Calculated properties

Ca2TiVO6 (P-1) by r²SCAN -> magnetization M 0.00 μ_B/atom
Cr4AlSnC2 (P-6m2) by LAK -> mean density of states in a window of roughly ±0.2 eV centred on EF 0.439 states/eV per atom, spin polarization near the Fermi level -5.76 %, maximum site-projected spin moment 2.276 μB
tetragonal TiNbO4 (P-4m2, tetragonal) by PET-OMat-S (machine-learned potential) -> V/N 10.6 A^3/atom
orthorhombic indium oxybromide (Pmmn, orthorhombic), uniaxially strained by +4.5% along [010] by vdW-DF-cx (remark: without LO-TO splitting) -> highest optical phonon frequency at Γ 532 cm^-1
Ge2CO2 (I-4m2) by GW (G₀W₀@PBE) -> theoretical energy gap 2.83 eV
trigonal Mo3ReS5Se3 (P3m1, trigonal) by r2SCAN+rVV10 -> magnetization M 0.07 μ_B/atom
cubic Al3InAs4 (P-43m, cubic), +1% [110] uniaxial strain, lateral dimensions fixed by GFN1-xTB (tight binding) -> energy difference ΔE with respect to the unstrained lattice 0.631 meV atom⁻¹, applied uniaxial stress (σ > 0 for tension) 0.887 GPa
trigonal HfZrS4 (P-3m1, trigonal), under biaxial strain of +1.6% in the (0001) plane, other dimensions fixed by GW (G₀W₀@PBE) -> theoretical direct band gap 2.353 eV
hexagonal NiAgIn (P63/mmc, hexagonal) by RPBE -> V/N 17.9 A^3/atom
cubic ZrRu3C (Pm-3m, cubic), at 2 gigapascals by GGA-PBEsol -> theoretical energy gap 0.00 eV
monoclinic Pb3CdSe4 (C2/m, monoclinic) by r²SCAN -> theoretical energy gap 1.07 eV
tetragonal Sn2SSe (P4/mmm, tetragonal) by PET-OMat-S (machine-learned potential) -> V/N 26.4 A^3/atom